crystal & space group & case & functional & remark & result \\
\hline
CrCoSi & P6$_{3}$/mmc & - & PBEsol & - & D(E) averaged from about 0.4 eV below to about 0.4 eV above E$_{F}$ 1.115 states/eV per atom; spin polarization around the Fermi energy 23.76 %; max. atomic spin moment m$_{s}$ 1.336 μ_B \\
HfTiNi$_{3}$CuGa$_{2}$ & P3m1 & 2 + 2 superlattice & LDA & - & D(E) averaged from about 0.4 eV below to about 0.4 eV above E$_{F}$ 0.562 states/eV per atom \\
CaYPd4Si2P2 & P4mm & 1 + 1 superlattice & BLYP & doubtful: the k-mesh, or the interpolation on it, may be too coarse & D(E) averaged from about 0.4 eV below to about 0.4 eV above E$_{F}$ 0.413 states/eV per atom \\
La2FeIrPd2Sb4 & P21/m & 2 + 2 superlattice & r2SCAN & doubtful: the k-mesh, or the interpolation on it, may be too coarse & D(E) averaged from about 0.4 eV below to about 0.4 eV above E$_{F}$ 0.541 states/eV per atom \\
Hf2GaC & R3m & - & LDA & - & D(E) averaged from about 0.4 eV below to about 0.4 eV above E$_{F}$ 0.368 states/eV per atom \\
Ti$_{3}$SnN & Cmcm & - & PBEsol & - & D(E) averaged from about 0.4 eV below to about 0.4 eV above E$_{F}$ 0.618 states/eV per atom; Hill-averaged shear modulus G$_{H}$ 71.97 GPa; E$_{Hill}$ 186.2 GPa; max. Γ phonon freq. (computed cell) 621.7 1/cm; Poisson's ratio (Hill) 0.294; longitudinal sound speed in the polycrystalline material 6.264 km/s \\
IrPtSi$_{2}$ & Pmc2$_{1}$ & 1 + 1 superlattice & vdW-DF3-opt1 & - & D(E) averaged from about 0.4 eV below to about 0.4 eV above E$_{F}$ 0.167 states/eV per atom \\
PtAg$_{5}$ & P4/mmm & - & PBEsol & - & D(E) averaged from about 0.4 eV below to about 0.4 eV above E$_{F}$ 0.360 states/eV per atom \\